DFT results

cubic MgZn₃Te₄ (P4̄3m) by GGA-PBEsol => wavenumber of the lowest-lying optical phonon at the Brillouin zone centre (negative if imaginary) 51.26 1/cm, ⟨ε∞⟩ 8.089, n∞ (orientational average) 2.844, birefringence Δn (ne − no) 0.000
monoclinic Sn₂PtS₃Se₃ (Cm), -1% biaxial strain in the (001) plane by DD-r²SCANH => calculated bandgap energy 1.66 eV
Cs2Mg2PBi (P4mm) by B3PW91 => calculated bandgap energy 1.78 eV
ZnLaAg2 (R-3m) by PET-OMAD-S (machine-learned potential) (remark: without LO-TO splitting) => ω_max(Γ) 153 1/cm